{"compound": "Ru(0001), with a quarter layer of O in hcp hollows (2×2)", "system": "I atom (in ISi; bonded to Si) of reacted SiI4 (split into ISi (on O and Ru) and 3 × I (on Ru)), coverage 0.99 per nm²", "method": "r2SCAN ΔSCF on r2SCAN+rVV10 geometries", "remark": "its lab check passed, but had no case like this; other products may be lower", "core-level I 3d5/2 binding energy (from the Fermi level, calibrated to one measured line) [eV]": 619.45}
{"compound": "α-cristobalite SiO2(101) with 4.9 single silanols per nm²", "system": "I atom (in H2ISi; bonded to Si; accepting an H bond from O) of the adsorbed product of the step O-H* + SiH2I2 → O-SiH2I* + HI, coverage 0.61 per nm²", "method": "PBEsol ΔSCF on r2SCAN+rVV10 geometries", "remark": "its lab check passed, but had no case like this; the product may have lower forms", "core-level I 3d5/2 binding energy (from the vacuum level of the adsorbate-free surface, calibrated to one measured line) [eV]": 626.24}